DFT results

We ran GFN1-xTB (tight binding) on ordered Sn0.1Ge0.9 [I-4m2] and found that its minimum optical phonon frequency ω_min at the Γ point (imaginary modes negative) is 37.32 cm^-1.
We ran PET-OMat-S (machine-learned potential) on Cu3Au-type TiIr3 and found that its minimum optical phonon frequency ω_min at the Γ point (imaginary modes negative) is 123.1 cm^-1.
When YIn2S3 [P-3m1] is calculated with DFT (r2SCAN), the minimum optical phonon frequency ω_min at the Γ point (imaginary modes negative) is -59.10 cm^-1.
We ran SevenNet-0+D3(BJ) (machine-learned potential) on cubic CsCdCl3 (+4.5% (001) biaxial strain, out-of-plane dimension fixed) and found that its minimum optical phonon frequency ω_min at the Γ point (imaginary modes negative) is 17.48 cm^-1.
We ran DFT (LDA) on Te4Sb3AsCl4 [Cm] and found that its minimum optical phonon frequency ω_min at the Γ point (imaginary modes negative) is 40.97 cm^-1.
We ran DFT (PBEsol) on BaSnS3 [R-3c] and found that its minimum optical phonon frequency ω_min at the Γ point (imaginary modes negative) is -36.28 cm^-1.
When W2NiAl3 [R-3m] is calculated with DFT (r2SCAN), the minimum optical phonon frequency ω_min at the Γ point (imaginary modes negative) is 119.9 cm^-1.
We ran DFT (r2SCAN) on CaLuNO [Pmma] and found that its minimum optical phonon frequency ω_min at the Γ point (imaginary modes negative) is 61.77 cm^-1, its ⟨ε∞⟩ is 4.672 and its n_avg (long-wavelength limit, mean over directions) is 2.161.
We ran DFT (PBEsol) on RbPbSbCl6 [P312] (at 1.5 GPa) and found that its minimum optical phonon frequency ω_min at the Γ point (imaginary modes negative) is -38.33 cm^-1, its ⟨ε∞⟩ is 3.609, its n_avg (long-wavelength limit, mean over directions) is 1.900 and its optical anisotropy Δn (ne − no) is -0.161.
When YSc2InN [P4/mmm] (+1.5% uniaxial strain parallel to [110]) is calculated with HSE12, the minimum optical phonon frequency ω_min at the Γ point (imaginary modes negative) is 114.5 cm^-1.
When LaNi2Sn [R-3m] is calculated with hybrid DFT (HSE06), the minimum optical phonon frequency ω_min at the Γ point (imaginary modes negative) is 73.00 cm^-1.
We ran r2SCAN+D3(BJ) on RaAl2Br6 [R3] (on the lattice of RaGa2Br6) and found that its minimum optical phonon frequency ω_min at the Γ point (imaginary modes negative) is 22.30 cm^-1.
We ran DFT (r2SCAN) on SrLa2Te2F4 [I4/mmm] (lattice parameters set to SrLa2Se2F4 values) and found that its minimum optical phonon frequency ω_min at the Γ point (imaginary modes negative) is 70.45 cm^-1.
When HfZrMo4 [F-43m] is calculated with DFT (r2SCAN), the minimum optical phonon frequency ω_min at the Γ point (imaginary modes negative) is 140.6 cm^-1.
When AgAlSiO4 [I-4] is calculated with DFT (PBEsol), the minimum optical phonon frequency ω_min at the Γ point (imaginary modes negative) is 77.03 cm^-1, the ⟨ε∞⟩ is 3.077, the n_avg (long-wavelength limit, mean over directions) is 1.754 and the optical anisotropy Δn (ne − no) is -0.004.
We ran DFT (r2SCAN) on B7NP6 [R3] (lattice parameters set to B7NAs6 values) and found that its minimum optical phonon frequency ω_min at the Γ point (imaginary modes negative) is 299.2 cm^-1, its ⟨ε∞⟩ is 8.706, its n_avg (long-wavelength limit, mean over directions) is 2.951 and its optical anisotropy Δn (ne − no) is 0.002.
We ran DFT (r2SCAN) on PdNi2Zn [P4/mmm] and found that its minimum optical phonon frequency ω_min at the Γ point (imaginary modes negative) is 135.4 cm^-1.
We ran DFT (PBEsol) on Ni2CuSn [P6_3/mmc] and found that its minimum optical phonon frequency ω_min at the Γ point (imaginary modes negative) is 51.17 cm^-1.
When MgAuZn2 [I-4m2] is calculated with DFT (r2SCAN), the minimum optical phonon frequency ω_min at the Γ point (imaginary modes negative) is 98.53 cm^-1.
When Cs2MgPbSe4 [I-42m] is calculated with LDA+SOC, the minimum optical phonon frequency ω_min at the Γ point (imaginary modes negative) is 51.92 cm^-1.
We ran HSE12 on antiperovskite Co3CuN and found that its minimum optical phonon frequency ω_min at the Γ point (imaginary modes negative) is 164.5 cm^-1.
We ran SevenNet-l3i5 (machine-learned potential) on HfTaGa [P4/nmm] and found that its minimum optical phonon frequency ω_min at the Γ point (imaginary modes negative) is 71.21 cm^-1.
When BaSrSe2O6 [R-3] (+0.5% uniaxial strain parallel to [1-100]) is calculated with DFT (r2SCAN), the minimum optical phonon frequency ω_min at the Γ point (imaginary modes negative) is 72.14 cm^-1, the ⟨ε∞⟩ is 3.018 and the n_avg (long-wavelength limit, mean over directions) is 1.737.
When Hf2Pd3Ag [P4mm] (+0.5% uniaxial strain parallel to [001]) is calculated with PET-OMat-S (machine-learned potential), the minimum optical phonon frequency ω_min at the Γ point (imaginary modes negative) is 72.87 cm^-1.
When TiNiSi [P-62m] is calculated with DFT (PBEsol), the minimum optical phonon frequency ω_min at the Γ point (imaginary modes negative) is 138.7 cm^-1.
We ran DFT (LDA) on TiCoGe [P6_3/mmc] and found that its minimum optical phonon frequency ω_min at the Γ point (imaginary modes negative) is 70.98 cm^-1.
We ran DFT (PBEsol) on Bi2Te2O7 [C2/m] and found that its minimum optical phonon frequency ω_min at the Γ point (imaginary modes negative) is -72.67 cm^-1, its ⟨ε∞⟩ is 5.467 and its n_avg (long-wavelength limit, mean over directions) is 2.338.
When CaSn2Te3 [P-3m1] is calculated with PET-OMat-S (machine-learned potential), the minimum optical phonon frequency ω_min at the Γ point (imaginary modes negative) is 39.19 cm^-1, the isotropic average of the lattice thermal conductivity tensor at 300 K is 0.957 W/m·K, the κL perpendicular to c at 300 K is 1.009 W/m·K, the κL along the c axis at 300 K is 0.855 W/m·K and the average lattice thermal conductivity of the isotopically pure crystal at 300 K is 0.962 W/m·K.
When LiCd2InS4 [I-42m] is calculated with hybrid DFT (HSE06), the minimum optical phonon frequency ω_min at the Γ point (imaginary modes negative) is 67.44 cm^-1.
When tetragonal LaC2 is calculated with DFT (r2SCAN), the minimum optical phonon frequency ω_min at the Γ point (imaginary modes negative) is 281.8 cm^-1.
We ran CHGNet 0.3.0 (machine-learned potential) on Ga4BAs5 [I-4m2] (-1% uniaxial strain parallel to [100]) and found that its minimum optical phonon frequency ω_min at the Γ point (imaginary modes negative) is 27.27 cm^-1.
We ran PET-OMat-S (machine-learned potential) on Mo4W5 [P-3m1] (lattice parameters set to Ta4W5 values) and found that its minimum optical phonon frequency ω_min at the Γ point (imaginary modes negative) is 105.3 cm^-1.